DFT results

Crystal	Symmetry	System	Functional	Average DOS within approximately ±0.2 eV of the Fermi level [states/eV per atom]
cobalt diantimonide	Pnnm, orthorhombic	uniaxial [010] strain of +2%	DFT-PBE	0.316